Calculated properties

When an O atom (bonded to 1 In, 1 Ga and 1 Zn at 1.79 to 2.15 Å) in amorphous InGaZnO4 of low density (5.24 g/cm³) (defect-free, quenched sample 6) is calculated with r2SCAN with semicore states (remark: such values missed their lab check; a learned potential made the glass), the ¹⁷O quadrupole coupling constant (C_Q) is 3.96 MHz.